Computed values

According to r2SCAN meta-GGA, Ba4Sc3O8 (I4/mmm, #139) has a net magnetization of 0.0 μB per atom.
According to r2SCAN meta-GGA, Zr5Ge3O16 (I-4, #82) has a heat of formation of -3.0 eV/atom.
According to r2SCAN meta-GGA, the (001) surface of Mn2Cu2In3 (Pnma) has a γ_surf of 0.8 J/m^2.
According to r2SCAN meta-GGA, BaLaTi2N4 (P4/nmm, #129) has a calculated band gap E_g of 0.0 eV.
When GaSb (F-43m) is measured, the electronic permittivity is 14.4 (optical dielectric constant). At the r2SCAN meta-GGA level, gallium(III) antimonide-I shows a clamped-ion permittivity ε_∞ computed with the r2SCAN functional of 15.73.
At the HSE06 hybrid DFT level, LuMgAlO4 (Pnma, #62) shows a high-frequency dielectric constant of 3.53, a minimum optical phonon frequency at q = 0 of 77 cm-1 and a frequency of the highest optical mode at the Γ point (LO–TO splitting included) of 837 cm-1.
According to r²SCAN+rVV10, NaPb14GdS16 (Fmm2, #42) has a calculated band gap E_g of 0.7 eV.
According to HSE06 hybrid DFT, Ca2MnAsN (P4/mmm) has a calculated smallest valence-to-conduction band separation at the same k-point of 0.65 eV.
According to r²SCAN+rVV10, GeAs2Te4 (P42/m, #84) has a volume of 34 Å³ per atom.
According to r²SCAN+rVV10, NaGaTe2 (Fdd2, #43) (spin polarization neglected) has a calculated smallest valence-to-conduction band separation at the same k-point of 2.03 eV.
According to HSE06 hybrid DFT, RbNa2Tl4I7 (I4/mmm) has a heat of formation of -1.0 eV/atom.
At the HSEsol level, Cu12Hg5InSn5BTe24 (P1, #1) shows a volume of 29 Å³ per atom.
According to r2SCAN meta-GGA, Li2SrO2 (Pnma) has a volume of 11 Å³ per atom.
According to r2SCAN meta-GGA, Mg11Zn4ScS16(100) (I4/mmm, #139) has a γ_surf of 0.5 J/m^2.
According to GGA-PBEsol, ScNi4Sb2 (P42/mnm, #136) has a density ρ of 8.29 g cm⁻³, a formation energy with respect to competing phases of 105 meV atom⁻¹ and a DOS(E_F) of 0.57 per eV per atom.
According to r2SCAN meta-GGA, zinc metaborate (ZnB2O4) (I-4, #82) has a net magnetization of 0.0 μB per atom.
According to r2SCAN meta-GGA, YNiP2(103) (I-4m2, #119) (remark: on the Ni side of (103), S next to Y, H to P and Y) has an E_a(H2S* dissociation, r2SCAN) of 0.10 eV and a r²SCAN transition state energy for dissociative chemisorption of H2S of -0.55 eV.
At the r²SCANh level, RaYZn7Sc15O32 (R3m, #160) shows a calculated band gap E_g of 4.9 eV.
According to HSE06+D3, W4Sb(N2)(N3)23 (P1, #1) has a bandgap calculated with spin–orbit coupling (SOC) of 1.18 eV, a density ρ of 2.58 g cm⁻³ and a formation energy with respect to competing phases of 789 meV atom⁻¹.
According to r2SCAN meta-GGA, Sc3O4F (Pnma, #62) has a heat of formation of -3.9 eV/atom.
At the r²SCAN+rVV10 level, Ga5AlO9 (P-3, #147) shows a heat of formation of -2.3 eV/atom.
At the r²SCAN+U level, VW11O33 (P1, #1) (remark: the magnetic order is undecided) shows a net magnetization of 0.1 μB per atom.
At the r²SCAN+rVV10 level, ordered Sc0.5Al0.5N(100) (Pna21, #33) shows an electron affinity E_ea calculated with a semilocal XC functional of 1.39 eV and a semilocal ionization energy of 4.78 eV.
At the optB86b-vdW level, Ru11TcO47Br (P1, #1) shows a heat of formation of -0.8 eV/atom.